Computed values

A neutral aluminum-site vacancy (VAl) (site 3 of 3) in Rh₄PtAl₅ (P4/mmm, no. 123) (40-atom supercell, elemental reference states) was studied in rev-vdW-DF2 (remark: doubtful: it includes the strain energy of another functional's geometry), where its defect formation energy equals 2.2 eV.

A neutral oxygen-site vacancy (v_O) (site 2 of 2) in TiVO₃ (R32, no. 155) (40-atom supercell, elemental reference states) was studied in HSE06 (remark: doubtful: it includes the strain energy of another functional's geometry), where its defect formation energy equals 5.6 eV.

A neutral C vacancy (site 3 of 5) in NbW3MoC5 (P3m1) (40-atom cell, from the pure elements) was studied in HSE06 (remark: doubtful: it includes the strain energy of another functional's geometry), where its defect formation energy equals 2.7 eV.

Neutral aluminum on the gallium site (AlGa) (site 1 of 2) in InGa₂Al₅P₈ (Pm, no. 6) (32-atom supercell, elemental reference states) was studied in HSE06 (remark: doubtful: it includes the strain energy of another functional's geometry), where its defect formation energy equals -0.5 eV.